Computed values

PBE gives MoTeSe (P63mc) a m_h* (harmonic average over directions) of 1.053 m_0.

PBEsol predicts that Hf2SO (P-6m2) has a volume of 14 A^3/atom.

LDA gives an atomically thin sheet of CrPCl (bilayer, 180° twist, P on top of Cl) a highest spin magnetic moment among all atomic sites of 2.159 μB.

PBE gives In2B2N2SbAs (R3m) (superlattice with 1/1 periodicity) a density of states N(E) averaged over approximately E_F ± 0.4 eV of 0.089 states/eV per atom.

rev-vdW-DF2 gives WMoS4 (P-6m2) a ρ of 6.277 g/cm^3, a mean nearest-neighbour (NN) spacing of 2.415 Å, an a-axis lattice constant of 3.171 Å, a lattice constant c of 12.39 Å and a S–neighbour distance averaged over the 3 closest atoms of 2.415 Å.

EAM (force field) predicts that CoNiCu (P3m1) has a volume of 11 A^3/atom.

PBE gives CsLaZr2O6 (Amm2) (remark: doubtful) an electron band mass of 0.80 m_0.

PBEsol predicts that In3Ga3P2As2Sb2 (Pmm2) (superlattice with 1/1 periodicity) has a volume of 26 A^3/atom.

SevenNet-l3i5 (machine-learned potential) predicts that Cs2HgPbF6 (P4/mmm) (superlattice with 1/1 periodicity) has a K_0 of 46 GPa.

LDA gives LaGe2 (P6/mmm) an a-axis lattice constant of 4.363 Å, a lattice constant c of 4.129 Å, a ρ of 6.934 g/cm^3, a mean nearest-neighbour (NN) spacing of 2.765 Å and a La–neighbour distance averaged over the 12 closest atoms of 3.257 Å. Measurements on LaGe2 (α-ThSi2 type, I41/amd) find a density of 7.059 g/cm³ (pycnometric).

WC gives an atomically thin sheet of MoS2 (bilayer, parallel stacking, S above a hollow site) a calculated band gap E_g of 1.2 eV.

PET-MAD-S 1.6 (machine-learned potential) predicts that InGaAl2AsP2Sb (Pm) (superlattice with 3/3 periodicity) has a formation energy of -0.4 eV per atom.

r2SCAN+D3(BJ) predicts that an atomically thin sheet of In2Te3 (bilayer, parallel stacking, Te over Te) has an electron work function of 5.6 eV.

PBEsol predicts that Fe2TeSeS2 (Pm) (superlattice with 1/1 periodicity) (remark: doubtful: the gap is so narrow that the bands may be inverted) has a m_h* (harmonic average over directions) of 0.679 m_0.

PET-OMat-S (machine-learned potential) predicts that SrNaIn2 (Fm-3m) has a volume of 30 A^3/atom.

SevenNet-0 (machine-learned potential) predicts that HfTiTaNbN4 (P2/m) (superlattice with 1/1 periodicity) has a θ_D from the mean sound velocity of 425.2 K.